DFT results

compound & space group & case & method & result \\
\hline
triclinic Ag8RuSb7S8 & P1, No. 1 & - & r2SCAN+rVV10 & density 5.74 g/cm^3; decomposition energy ΔEd (compound minus competing phases) 198 meV per atom; E_coh per atom 3.20 eV per atom \\
NiSbS3 & C2/m & - & r2SCAN meta-GGA & density 4.46 g/cm^3; decomposition energy ΔEd (compound minus competing phases) 236 meV per atom; E_coh per atom 3.36 eV per atom \\
orthorhombic Cu2MgGeO4 & Pmn21, No. 31 & spin-paired calculation & r2SCAN+U & density 5.05 g/cm^3 \\
orthorhombic Ba2Ni2Hg & Cmmm, No. 65 & - & r2SCAN meta-GGA & density 7.17 g/cm^3; decomposition energy ΔEd (compound minus competing phases) 161 meV per atom; E_coh per atom 2.87 eV per atom; electronic density of states at the Fermi level N(EF) 0.73 per eV per atom \\